Computed values

CrNi3(100) [#139], d_slab = 3.5 Å by GGA-PBEsol (remark: not the ground state) => γ_surf 2.85 J/m2
PtNiGeSi(010) [#11], d_slab = 5.4 Å by r²SCAN => D(E) averaged from about 0.2 eV below to about 0.2 eV above E_F 0.528 states/eV per atom
YCI, Y-site Lu in a sheet, sublattice concentration 1/8 by GGA-PBE => energy of substitution 0.37 eV
FeB-type hafnium monosilicide(010), d_slab = 7.5 Å by GGA-PBE => work function 3.71 eV
hcp iridium(0001) [#194], d_slab = 6.7 Å by GGA-PBE => D(E) averaged from about 0.2 eV below to about 0.2 eV above E_F 1.631 states/eV per atom
scheelite-type lead(II) molybdate(001), d_slab = 9.0 Å by GGA-PBEsol => γ_surf 0.31 J/m2
WMoS3Te [#31], 2D form, 2 layers thick by vdW-DF2 (remark: doubtful) => ionization potential 6.15 eV
TiGeSi, (001) surface slab, slab thickness of about 9 Å, indexed in the ordered cell, Ge atoms nearest the surface replaced with V by GGA-PBEsol => D(E) averaged from about 0.2 eV below to about 0.2 eV above E_F 0.951 states/eV per atom
Cs2PdHgI6 [I4/mmm] by SevenNet-0 (machine-learned potential) => cell volume per atom 45.3 Å3/atom
niobium disulphide(001) [#136], d_slab = 4.9 Å by GGA-PBEsol => work function 4.89 eV
In2GaAlP4(11-20) [#156], d_slab = 6.1 Å by HSE06@PBE => ionization potential 6.01 eV
Hf2Ag [#139] by GGA-PBEsol (remark: doubtful: it includes the strain energy of another functional's geometry) => formation enthalpy -0.13 eV atom⁻¹
WMoN2 [Cm] by PET-OMat-S (machine-learned potential) => arithmetic mean of the Voigt and Reuss shear moduli 221.4 GPa, isotropic Young's modulus in the Voigt–Reuss–Hill (VRH) scheme 548.7 GPa
SnGe [Fmmm] by PET-OMat-S (machine-learned potential) => formation enthalpy 0.13 eV atom⁻¹
GaAl2As3, (010) film, about 12 Å thick ({110} on the underlying cubic axes) by HSE06@PBE => calculated E_gap 1.70 eV
chromium(III) oxychloride [#59] by r²SCAN+rVV10 => hole eff. mass (directional harmonic avg.) 1.110 m_0, largest single-site spin moment (m_max) 2.435 μB